Simulation summary

GeSe, sheet, -1.5% biaxial strain in its plane
functional: PET-OMAD-S (machine-learned potential)
strain energy: 3.956 meV atom⁻¹
mean normal membrane stress (tension positive): -1.099 N/m

orthorhombic BiP3Se2Te4 (space group Imm2), at a pressure of 6 GPa
functional: PW91
DOS within ~0.2 eV of E_F: 0.519 states/eV per atom